Simulation summary

We ran r²SCAN on the (010) surface of Ge2SeTe [Cm] (10.1 Å film) and found that its average nearest-neighbor distance is 2.570 angstrom, its geometric slab thickness excluding atomic radii is 8.241 angstrom and its separation of the closest pair of atoms is 2.376 angstrom.
We ran PBE on the neutral Sc self-interstitial (Sc_i) in ScIn3O6 [R3] (30-atom cell) and found that its theoretical largest spacing between adjacent energy levels near the Fermi level is 0.733 eV and its theoretical E_LUMO − E_HOMO is 0.000 eV.